uncovered Cu(111) compared with OH/NH-terminated β-Si3N4(0001) (6.0 and 6.0 per nm² respectively), initial uptake of HfCl4 after the inhibitor 3-hexyne (100 Pa; a full layer wherever it stays), precursor at 10 Pa | transition-state theory on optB88-vdW//r2SCAN+rVV10 (no better than guessing on published processes) (remark: r2SCAN+rVV10 missed its lab check on sticking probabilities; first steps on ideal surfaces, not a film's selectivity; the limits are for a further step that takes 1 s or no time; the slab has a lower form; this approach missed its lab check on selectivity; uptake on Cu(111) is rough; uptake on hydroxylated Si3N4 may be too low) | lower bound on log₁₀(r_Cu(111)/r_Si3N4) for hydroxylated Si3N4 at 150 °C: -8.1 | lower bound on log₁₀(r_Cu(111)/r_Si3N4) for hydroxylated Si3N4 at 250 °C: -9.6 | lower bound on log₁₀(r_Cu(111)/r_Si3N4) for hydroxylated Si3N4 at 350 °C: -4.6 | upper limit of log10(uptake rate on Cu(111) / uptake rate on hydroxylated Si3N4) at 150 °C: 6.5 | upper limit of log10(uptake rate on Cu(111) / uptake rate on hydroxylated Si3N4) at 250 °C: 6.2 | upper limit of log10(uptake rate on Cu(111) / uptake rate on hydroxylated Si3N4) at 350 °C: 6.0